At the ωB97M-V//PBE0-D3(BJ) level, the gas-phase reaction ZnH(SMe) → Zn + MeSH (remark: not checked against measurements) shows an enthalpy change of the reaction at 298 K of 58.8 kJ mol⁻¹, a reaction Gibbs free energy at 298 K and 1 bar of 28 kJ mol⁻¹, a reaction Gibbs free energy at 500 K and 1 bar of 7 kJ mol⁻¹ and a reaction Gibbs free energy at 700 K and 1 bar of -14 kJ mol⁻¹. At the transition-state theory on r2SCAN+rVV10 level, aniline adsorbed on bare cobalt(0001) (lateral cell area: 0.84 nm²) shows an activation energy for molecular desorption from the Arrhenius equation at 250 °C of 2.07 eV, a log10(A_des / s⁻¹) for molecular desorption at 250 °C of 18.7, a decadic logarithm of the molecular desorption rate constant in s⁻¹ at 150 °C of -6.0, a decadic logarithm of the molecular desorption rate constant in s⁻¹ at 250 °C of -1.2, a decadic logarithm of the molecular desorption rate constant in s⁻¹ at 350 °C of 2.0 and a decadic logarithm of the molecular desorption rate constant in s⁻¹ at 450 °C of 4.2. At the PBE0-D3(BJ) on r2SCAN+rVV10 geometries level, the reaction Si-N + HF → Si-F + H-N of one molecule with one Si-N bond in Si2N2O in non-crystalline form (average of 3 typical bonds) (remark: barely checked against measurements; a learned potential made the glass; probably about 0.2 eV too low, to judge by coupled cluster on molecules; many such bonds gave no path; at some sites the attacked bond doesn't fully break) shows a transition state energy ETS (referenced to the free gas and pristine glass) of 1.53 eV and an activation energy relative to the molecule's lowest-energy state next to the bond of 1.86 eV. At the PBEsol on r2SCAN+rVV10 geometries level, TiO2 in the rutile structure with In on 4 of the Ti sites and vacancies on 2 of the O sites in 8 formula units (lowest arrangement found, stress-free, space group Imma, the ideal rutile cell's axes a ≤ b) (remark: not checked against measurements; the rutile cell is probably only metastable) shows a site-averaged aa component of the O Born effective charge tensor of -2.25 e, a mean oxygen dynamical effective charge along the b axis of -2.25 e and a mean cc component of the Born effective charge tensor of O of -2.57 e. At the HSE06-D3(BJ)//r2SCAN+rVV10 level, MoCl5 adsorbed on a full inhibitor layer of bis(dimethylamino)dimethylsilane (bound by SiMe2(NMe2)2 + 2 H* → SiC4H13N* + C2H7N; 2.0 per nm²) on native oxide of tungsten, modeled as amorphous WO3 with 4.1 OH per nm² (lateral cell area: 1.46 nm²) (remark: not checked against measurements; one patch of a glass that a learned potential made; other bonds change too) shows a molecular adsorption energy (negative if bound) of -0.82 eV. At the RPBE level, a pair made of a C dopant on a S site and interstitial H in 2H-moly disulfide (2H polytype, at the measured lattice, charge -1, C3v symmetry, local vibrational mode: the highest of 5, mainly a stretch of C-H) shows a harmonic vibrational frequency of 3070 cm^-1. At the RPBE + defect scattering theory level, O substituting for Si in an off-center position in titanium disilicide [Cmcm] (Si (4c), 1NN: Si, 2.38 Å) (remark: not checked against measurements) shows a direction-averaged residual resistivity per atomic percent in the dilute limit of 41.3 μΩ cm per at.%. According to r2SCAN, an O dopant on a C site in 4H-carborundum (4H host, defect with net charge +2 on the hexagonal carbon lattice site) has a shortest O–Si distance around O (×3) of 2.00 Å, a spring constant along the O–Si axis for each of the 3 nearest Si atoms of -2.3 eV/Å², a distance between O and its 4th closest Si neighbour of 2.04 Å and a spring constant along the line from oxygen to the 4th closest silicon atom of -2.8 eV/Å². At the optB88-vdW//r2SCAN+rVV10 level, the reaction MoO2Cl2 → MoO2Cl* + Cl* at a full inhibitor layer of acetic acid (bound by AcOH → C2H3O2* + ½ H2; 7.4 per nm²), less one molecule per cell, on bare tungsten(110) (lateral cell area: 1.48 nm²) (remark: not checked against measurements; an unconfirmed saddle; the inhibitors move aside, over an unknown barrier) shows an apparent activation energy relative to the separated reactants of 0.40 eV and a ΔE‡ (from the adsorbed state) of 1.59 eV. According to RPBE//rev-vdW-DF2, N2H4* + Cl* → NH2NH* + HCl* on Mo(110) predosed to 8.9 Cl per nm² (simulation cell of 1.12 nm² in the surface plane) (remark: the barrier may be too high, as the path starts above the reactants' lowest state; the layer rearranges into a higher form than its reference, and a lower one may exist; it binds differently on the clean surface; the clean surface's value is doubtful) has a difference in gas-referenced transition-state energy between the covered and clean surfaces (covered − clean) of 1.95 eV. At the harmonic transition-state theory on RPBE//rev-vdW-DF2 level, the reaction Ru(cyclo[C(CH(CH3)2)CHCHC(CH2)CHCH])(tmm)* → Ru(tmm)* + cyclo[C(CH(CH3)2)CHCHC(CH2)CHCH]* on Ru(0001) (tmm: trimethylenemethane) (remark: close to its periodic image, so may depend on the cell's size; the barrier may be too low, as DFT didn't follow the whole path) shows a log₁₀ of the forward rate constant kf (s⁻¹) at 200 °C of 4.0, a log₁₀ of the forward rate constant kf (s⁻¹) at 300 °C of 5.4, a log₁₀ of the forward rate constant kf (s⁻¹) at 400 °C of 6.4 and a log10 of the site-normalized backward rate constant in s⁻¹ at unit coverages, 300 °C of 2.9. At the scalar-relativistic Hartree-Fock level, an isolated Ca⁰–Hg⁰ atom pair (lowest state found, head-on (180° c.m. scattering), c.m. energies) (remark: not checked against measurements) shows an apsis of the collision at 1000 eV of 0.639 Å and an apsis of the collision at 3000 eV of 0.4502 Å. According to transition-state theory on optB88-vdW//r2SCAN+rVV10 (no better than guessing on published processes), the initial uptake of tricarbonyl(trimethylenemethane)ruthenium after the inhibitor acetylacetone (enol) (100 Pa; a layer with a one-molecule gap in each cell wherever it stays) on Pt(111) (clean) vs. a-SiO2 (4.1 OH nm⁻²) (p_precursor = 10 Pa) (remark: r2SCAN+rVV10 missed its lab check on sticking probabilities; first steps on ideal surfaces, not a film's selectivity; one patch of a glass that a learned potential made; the limits are for a further step that takes 1 s or no time; the reference surface relaxed to a lower form; the slab has a lower form; this approach missed its lab check on selectivity; uptake on Pt(111) may be too high) has a lower limit of the common logarithm of the Pt(111)-to-SiO2 uptake-rate ratio at 250 °C of 4.7, a lower limit of the common logarithm of the Pt(111)-to-SiO2 uptake-rate ratio at 350 °C of 1.6, an upper limit of log10 of the uptake rate on Pt(111) over that on SiO2 at 250 °C of 6.9 and an upper limit of log10 of the uptake rate on Pt(111) over that on SiO2 at 350 °C of 8.7. According to r2SCAN+rVV10, TiF4(ads) on bare α-phase Al2O3(0001) (adsorbed without dissociation, 0.73/nm²) (remark: not checked against measurements; partly dissociated, with a bond stretched by over 18%) has an energy of adsorption, negative when adsorption is favorable of -4.55 eV. At the PBEsol on HSE06 geometries level, the Si self-interstitial in β-trisilicon tetranitride (charge -3, spin 1/2, about C3h symmetry, nucleus: Si with 4 N at 1.81 to 1.94 Å and 1 Si at 2.34 Å, 2.34 Å from the atom with the most spin, mean of 3 alike) shows a spin-up minus spin-down electron count in the atom's Voronoi cell of 0.000 electrons. According to r2SCAN on r2SCAN+rVV10 geometries, the reaction Si-O + H2O → Si-OH + H-O of one molecule with one Si-O bond in amorphous La2Si2O7 (at one 1.59 Å bond picked as typical, with the attacked Si bonded to 4 O, and the leaving O to 1 Si and 2 La at angles of 95° and 119° to the bond) (remark: barely checked against measurements; a learned potential made the glass; other bonds change too; probably about 0.2 eV too low, to judge by coupled cluster on molecules; the search is unsure in glasses with a metal; the attacked bond doesn't fully break) has a transition state energy ETS (referenced to the free gas and pristine glass) of 1.31 eV and an activation energy relative to the molecule's lowest-energy state next to the bond of 0.93 eV. At the optB88-vdW//rev-vdW-DF2 level, the reaction Ir(EtCp)* → Ir(cyclo[C(CHCH3)CHCHCHCH])* + H* on Si-terminated IrSi(011) (axes b < a < c) (remark: this method puts whole depositions too far uphill) shows a reaction energy relative to isolated adsorbed species, without coadsorbate interactions of -0.25 eV. At the r2SCAN+rVV10 level, (diisopropylamino)silane adsorbed on bare copper(111) (lateral cell area: 0.88 nm²) shows a molecular adsorption energy (negative if bound) of -1.24 eV. At the rev-vdW-DF2 level, the reaction SiBr3Cl* → SiBr2Cl* + Br* on Si-terminated ZrSi2(021) (axes c < a < b) shows a TS Si···Br distance (bond cleavage) of 2.44 Å, a magnitude of the TS imaginary frequency with the slab atoms held fixed of 42 cm^-1, a transition-state net Bader charge of the adsorbate of -0.38 e and a ZPE correction to the forward barrier of -0.03 eV. According to LAK on r2SCAN geometries, an O atom (bonded to 1 In, 1 Ga and 2 Zn; 3.14 Å from the defect) at an O vacancy holding two H (charge +2; as one H on metal and a hydroxyl; the missing O was bonded to 4 In; nearest metals In at 2.3 Å, In at 2.3 Å, In at 2.3 Å, In at 2.6 Å and Ga at 3.6 Å) in amorphous InGaZnO4 with a low mass density of 5.53 g cm⁻³ (remark: such values missed their lab check; a learned potential made the glass) has a ¹⁷O NMR quadrupolar coupling parameter C_Q of -3.02 MHz. At the harmonic transition-state theory on RPBE//rev-vdW-DF2 level, the reaction SiBr3CH3* → SiBr3* + CH3* on Si-terminated hexagonal MoSi2(10-11) shows a log10 γ at 300 °C, γ = reaction probability per gas-surface collision of -21.8. At the r2SCAN level, a Ga atom (bonded to 4 O; 2.96 Å from the defect) at interstitial H (charge +1; as a hydroxyl; nearest metals Ga at 2.5 Å, In at 2.7 Å, Zn at 2.7 Å, In at 2.9 Å and Ga at 2.9 Å) in amorphous phase of In-Ga-Zn-O with 1:2:1 cation stoichiometry (remark: such values missed their lab check; a learned potential made the glass; the sign means little, as η is near 1) shows a ⁷¹Ga quadrupole coupling C_Q (eQV_zz/h) of 16.9 MHz and a η (EFG) of 0.99. According to LAK ΔSCF on r2SCAN geometries, an O atom (neighbours Zn at 2.04 Å (which has 4 O), Zn at 2.07 Å (4 O), In at 2.15 Å (5 O), In at 2.21 Å (6 O); 2.74 Å from the defect) at an O vacancy (charge 0; the missing O was bonded to 2 In and 2 Zn; nearest metals Zn at 1.6 Å, In at 2.0 Å, Zn at 2.1 Å, In at 2.3 Å and Zn at 3.4 Å) in indium zinc oxide (amorphous, 1 In per 1 Zn) (remark: not checked against measurements; a learned potential made the glass; it may ionize in a larger cell) has an O 1s core-level binding energy shift relative to the O average in the defect-free film of -0.18 eV. At the harmonic transition-state theory on RPBE//rev-vdW-DF2 level, the reaction BO* → B* + O* on Ni/Si-terminated NiSi(111) (remark: the barrier may be too low, as DFT didn't follow the whole path) shows a log₁₀ of the forward rate constant kf (s⁻¹) at 200 °C of -0.1, a log₁₀ of the forward rate constant kf (s⁻¹) at 300 °C of 2.3, a log₁₀ of the forward rate constant kf (s⁻¹) at 400 °C of 3.9 and a log10 of the site-normalized backward rate constant in s⁻¹ at unit coverages, 300 °C of 2.8. According to r2SCAN+rVV10, a surface Al atom (bonded to 6 Ru and 2 Al, and to Si of the adsorbate; 0.2 Å above the adsorbate-free surface's top heavy atom) beside reacted SiH3(NiPr2) (split into C6H15NSi (on Al and Ru) and 2 × H (on Ru)) on pristine RuAl(110) (θ = 1.00 nm⁻²) (remark: other products may be lower) has a shortest Al-Ru bond distance of 2.57 Å, a maximum Al–Ru bond length of 2.69 Å, a shortest Al–Al bond length of 2.97 Å, a length of the longest aluminum–aluminum bond of 3.01 Å and a r(Al_surf–Si_ads) of 2.62 Å. According to B3LYP-D4/C-PCM, the SiO2 model cluster Si(OSiH3)(OH)2-OSiH3 at the third transition state of its silicon–oxygen bond cleavage by HF in aqueous medium (6 further explicit waters, etchant at 1 mol/L, associative path; at this point: Si-O breaks) has a d(Si–O) for the bond to the leaving group of 2.221 Å and an absolute value of the imaginary frequency of 123 cm^-1. At the PBEsol level, C on O's site in beta-Ga2O3 [C2/m] (threefold (two tetrahedral Ga neighbors) O site, charge +4, C relaxed off the site, like an interstitial beside a vacancy) shows a closest C···O contact distance among O atoms adjacent to C or to its site before relaxation of 1.26 Å, a distance r(C–O) to the 2nd nearest of the O atoms adjacent to C or to its site before relaxation of 1.35 Å, a closest C···Ga contact distance among Ga atoms adjacent to C or to its site before relaxation of 2.07 Å, a distance r(C–Ga) to the 2nd nearest of the Ga atoms adjacent to C or to its site before relaxation of 2.62 Å and a distance r(C–Ga) to the 3rd nearest of the Ga atoms adjacent to C or to its site before relaxation of 3.76 Å. At the r2SCAN+rVV10 level, PbSnO3 with the perovskite structure (fully optimized at 0 GPa, space group R3c, pseudocubic axes chosen so that a ≤ b ≤ c) (remark: not checked against measurements) shows an avg. ∠M–X–M (X = anion linking MX₆ octahedra) of 161.5 degrees and a maximum deviation from 90° of the angles between lattice vectors of 0.2 degrees. According to HSE06-D3(BJ)//r2SCAN+rVV10, the etch step (*O)4Si + HF(g) + NH3(g) → (*O)3SiF + *OH + NH3(g) (HF breaking the Si-O back bond, with NH3 as the proton's relay) on bare α-quartz SiO2(0001), closed by siloxane bridges (periodic slab with a lateral area of 1.44 nm²) (remark: r2SCAN+rVV10 missed its lab check on barriers; the products lie above the transition state; the saddle covers only part of the step) has an intrinsic activation barrier (referenced to the adsorbed reactants) of 0.20 eV and an ETS (relative to separated reactants) of -0.71 eV. At the ωB97M-V/SMD//B3LYP-D4 level, the aqueous cleavage of the Si-N bond of Si(OSi(OH)3)(OH)2-NHSiH3 (a cluster model of nitride with silica on it) by HF (3 additional explicit water molecules, 1 M etchant, associative mechanism) (remark: this method missed its lab check; the change with temperature is unreliable; ωB97M-V's Si-N barriers are far below those from measured etch rates) shows a Δ‡G at 80 °C (greatest increase from the reactants or any preceding local minimum) of 47.7 kJ mol⁻¹ and a log10 of the reaction rate per bond in 1/s from the Eyring equation at 80 °C with 1 M etchant of 5.8. At the HSE06 level, a Fe dopant on an In site in bixbyite diindium trioxide (charge +2, spin 3/2, on the In site with 6 O at a mean 2.18 Å, about S6 symmetry, nucleus: Fe with 6 O at 1.91 Å, part of the defect and with the most spin) (remark: transition-metal guests' couplings missed their lab check; the orbital term is left out, and may be large) shows a ⁵⁷Fe isotropic HFC constant of -14.3 MHz and an anisotropic ⁵⁷Fe hyperfine coupling constant b (A∥ = a + 2b) of 0.52 MHz. According to PBEsol, rutile-type TiO2 with 2 P on the Ti sublattice and 2 N on the O sublattice per 8-formula-unit cell (lowest-energy configuration found, zero stress, space group C2) (remark: not checked against measurements; the rutile cell is partly reconstructed) has a lowest zone-centre optical mode frequency (24-atom cell, LO–TO splitting neglected) of 122 cm^-1 and a maximum zone-center optical frequency ω_max for the 24-atom cell excluding LO-TO splitting of 1096 cm^-1.